Task: estimate the PET-OMat-S (machine-learned potential) result for the (001) facet of FeCo₄Ni₄ (I4/mmm) (film thickness 6.9 Å).
Answer: surface energy 2.50 J/m²

Task: estimate the r²SCAN+rVV10 result for Ti₄Fe₅Ga (P4/mmm) (remark: doubtful: it includes the strain energy of another functional's geometry).
Answer: energy of formation -0.20 eV per atom

Task: estimate the PBEsol+SOC result for the (001) surface of VCr2Pt8 (Immm) (5.8 Å film).
Answer: calculated band gap 0.00 eV

Q: What does hybrid DFT (HSE06) give for a substitutional Ta impurity at the Nb site (Ta_Nb) in Nb₂Ru₆B (Fm3̄m) (1-in-8 replacement)?
A: The density of states within about 0.4 eV of the Fermi level is 0.368 states/eV per atom.

Q: What does BEEF-vdW give for a neutral Ar interstitial in SrPd2In (P63/mmc) (32-atom cell)?
A: The density of states within about 0.4 eV of the Fermi level is 0.451 states/eV per atom.

Q: What does PET-OMat-S (machine-learned potential) give for CuAlTe₂ (P3m1)?
A: The shear modulus (Hill average) is 18.90 GPa, the Young's modulus (Hill average) is 49.94 GPa, the elastic constant C11 is 74.83 GPa, the elastic constant C12 is 42.19 GPa, the elastic constant C13 is 22.85 GPa and the elastic constant C33 is 92.82 GPa.

Q: What does optB88-vdW give for MgAg₂SiSe₄ (I4̄2m)?
A: The energy of formation is -0.47 eV per atom.

Task: estimate the PET-OMat-S (machine-learned potential) result for Cu₂ZnSiSSe₃ (Cm).
Answer: volume 20.9 Å³ per atom

Q: What does r²SCAN+rVV10 give for a two-dimensional crystal of MnGeTe₃ (R3̄) (thickness 1 layer)?
A: The net moment is 0.80 μB per atom.

Task: estimate the DFT (LDA) result for the (110) facet of V₅WRu₄ (P4/mmm) (film thickness 8.5 Å).
Answer: work function 4.65 eV

Q: What does DFT-PBEsol give for a substitutional Na impurity at the Mg site (Na_Mg) in hexagonal MgB₂ (1-in-8 replacement)?
A: The substitution energy is 1.79 eV.

Task: estimate the DFT (r2SCAN) result for LaPdAgSn2 (P4/nmm).
Answer: lattice constant a 4.599 Å, lattice constant c 11.13 Å, density 8.329 g/cm³, mean distance to the nearest neighbour 2.831 Å and shortest distance between two atoms 2.607 Å

Task: estimate the HISS result for Ra₂LuMoO₆ (Fm3̄m).
Answer: density of states within about 0.2 eV of the Fermi level 0.360 states/eV per atom

Task: estimate the hybrid DFT (HSE06) result for the (111) facet of Sc₂Rh₆B (Fm3̄m) (film thickness 13.7 Å).
Answer: calculated band gap 0.00 eV

Q: What does hybrid DFT (HSE06) give for Ti2ZrCoRh2 (I4mm) (remark: doubtful: it includes the strain energy of another functional's geometry)?
A: The energy of formation is -0.78 eV per atom.

Q: What does r²SCAN+rVV10 give for neutral Cl on the Pd site (Cl_Pd) in K₂PdF₃Cl (Amm2) (simulation box of 28 atoms)?
A: The net spin moment of the cell is 1 μB and the largest spin moment on one atom is 0.176 μB.